Simulation summary

[SevenNet-l3i5 (machine-learned potential)] SnSi4C5 (space group R3m), N substituting for C (site 5 of 5), 1 in 15: substitution energy E_sub = -0.8 eV
[r2SCAN+rVV10] TaV2 Laves phase (space group Fd-3m), substitutional Hf impurity at the Ta site (Hf_Ta), substitution level 1/8 (remark: doubtful: it includes the strain energy of another functional's geometry): substitution energy E_sub = 0.6 eV
[DFT (PBEsol)] ordered Hf0.5Ti0.5N (space group P4/mmm), substitutional Se impurity at the N site (Se_N) (next to 2 Hf and 4 Ti), substitution level 1/16: substitution energy E_sub = 4.0 eV
[LAK] RuRhAgAl (space group F-43m), substitutional Mn impurity at the Ru site (Mn_Ru), substitution level 1/8 (remark: doubtful: it includes the strain energy of another functional's geometry): substitution energy E_sub = -1.4 eV
[DFT (PBEsol)] YRh3B (space group R-3m), Zr substituting for Y, 1 in 7: substitution energy E_sub = -0.2 eV
[DFT (PBEsol)] TaNbCN (space group P3m1), substitutional O impurity at the C site (O_C) (next to 6 Ta), substitution level 1/8: substitution energy E_sub = -1.3 eV
[DFT (PBE)] Zr4CN3 (space group R-3m), Nb substituting for Zr (next to 3 C and 3 N), 1 in 16: substitution energy E_sub = 1.1 eV
[DFT (PBE)] Hf3ZrO8 (space group Pmm2), Y substituting for Hf (site 1 of 2), 1 in 6 (remark: doubtful: it includes the strain energy of another functional's geometry): substitution energy E_sub = 2.4 eV
[DFT (PBEsol)] ordered Cd0.5Zn0.5Te (space group P3m1), substitutional Cu impurity at the Cd site (Cu_Cd) (site 3 of 3), substitution level 1/9: substitution energy E_sub = 0.9 eV
[DFT (PBE)] VFeCoGe (space group F-43m), substitutional Ta impurity at the vanadium site (Ta_V), substitution level 1/8: substitution energy E_sub = 0.2 eV
[DFT (PBEsol)] CaCuO2 (space group P4/mmm), In substituting for Cu, 1 in 8: substitution energy E_sub = -0.4 eV
[DFT-LDA] B12AsP (space group R3m), Si substituting for B (site 1 of 4), 1 in 48 (remark: doubtful: it includes the strain energy of another functional's geometry): substitution energy E_sub = 3.9 eV
[SevenNet-0 (machine-learned potential)] CaMgNi4 (space group F-43m), substitutional Cu impurity at the Ni site (Cu_Ni), substitution level 1/16: substitution energy E_sub = 0.1 eV
[AM05] Na3AgIn2 (space group Fd-3m), Mg substituting for Ag, 1 in 4 (remark: doubtful: it includes the strain energy of another functional's geometry): substitution energy E_sub = 0.1 eV
[DFT (PBE)] CoNi2Si6 (space group P-3m1), Mn substituting for Co, 1 in 4 (remark: doubtful): substitution energy E_sub = 0.8 eV
[rev-vdW-DF2] Ta3WMo3 (space group R3m), substitutional Sc impurity at the Ta site (Sc_Ta) (site 3 of 3), biaxial ε_∥ = -2.25% on (0001), doping level 1/12 (remark: doubtful: it includes the strain energy of another functional's geometry): substitution energy E_sub = 0.8 eV
[DFT (PBEsol)] Al2CTe (space group R3m), substitutional Cd impurity at the Al site (Cd_Al) (4-fold site), substitution level 1/32: substitution energy E_sub = 1.2 eV
[DFT (PBE)] Sr3P4 (space group Cc), substitutional Se impurity at the P site (Se_P) (8-fold site), substitution level 1/16 (remark: doubtful: it includes the strain energy of another functional's geometry): substitution energy E_sub = 0.2 eV
[DFT (PBE)] BeGeAs2 (space group R3m), substitutional Sb impurity at the Ge site (Sb_Ge), substitution level 1/7: substitution energy E_sub = 1.0 eV
[PET-OMat-S (machine-learned potential)] alpha-tin monosulfide (space group Pnma), substitutional Cl impurity at the S site (Cl_S), biaxial ε_∥ = +2.4% on (100), doping level 1/16 (remark: doubtful: it includes the strain energy of another functional's geometry): substitution energy E_sub = -0.5 eV
[DFT (PBE)] SnSi5Ge6 (space group Pmm2), substitutional Bi impurity at the Ge site (Bi_Ge) (site 4 of 4), substitution level 1/12 (remark: doubtful): substitution energy E_sub = 1.2 eV
[DFT (r2SCAN)] AlCu (space group R-3m), Cd substituting for Al, 1 in 16 (remark: doubtful: it includes the strain energy of another functional's geometry): substitution energy E_sub = 0.9 eV
[DFT (r2SCAN)] ZrTi3N4 (space group Pm-3m), Pb substituting for Zr, 1 in 4: substitution energy E_sub = 9.0 eV
[PBE+D3(BJ)] Cd4SSe2Te (space group P3m1), In substituting for Cd (next to 1 S and 3 Se), 1 in 16: substitution energy E_sub = 0.7 eV